First-principles data

SnGe8 in P-3
functional: r2SCAN+rVV10
energy of formation: 0.02 eV per atom

Ba$_{4}$CaHg$_{2}$Si$_{2}$ in I4/mcm, no. 140
functional: r2SCAN+rVV10
volume: 34.5 Å³ per atom